Calculated properties

Compound; Symmetry; Functional; Permittivity at 633 nm (ε1); Permittivity at 633 nm (ε2)
Y3Pd4; R-3; DFT-r2SCAN; -4.5; 13